Calculated properties

compound & symmetry & theory & result \\
\hline
B3 Cr1 Mn1 & Cmcm, No. 63 & DFT (r2SCAN) & density 5.78 g/cm³; energy above competing phases -4 meV/atom; cohesive energy 5.46 eV/atom; states at Fermi level 0.34 per eV per atom \\
Ge1 Mg2 P4 Pb1 & I$\bar{4}$, No. 82 & DFT (r2SCAN) & density 3.89 g/cm³; energy above competing phases 102 meV/atom; cohesive energy 3.27 eV/atom \\